Calculated properties

Task: estimate the r2SCAN+rVV10 result for Ho(OH)₂Cl [P2₁/m, #11] (300 K).
Answer: heat capacity weighted anharmonic linewidth percent of frequency 1.8